When K2UTcO6 (P4/mmm) is calculated with r2SCAN, the calculated Eg is 0.00 eV. We ran HSE06 on RbBi₂IF₆ (C2) and found that its calculated Eg is 3.86 eV. We ran PBE on intermetallic LiSc₂Pd (Fm-3m) and found that its calculated Eg is 0.00 eV. When CaCuAlP2 (P3m1) is calculated with HSE06, the calculated Eg is 0.47 eV.